bare Ru(0001), reaction Ru(tmm)(CO)3 → Ru(tmm)(CO)2* + CO* (Ru(tmm)(CO)3 = tricarbonyl(trimethylenemethane)ruthenium) at a full inhibitor layer of trimethoxy(propyl)silane (bound by Si(nPr)(OMe)3 → SiC6H15O3* + ½ H2; 1.9 per nm²), 1.57 nm² cell
functional: r2SCAN+rVV10
remark: the inhibitors move aside, over an unknown barrier
transition-state Bader charge of the reacting C atom: 0.75 e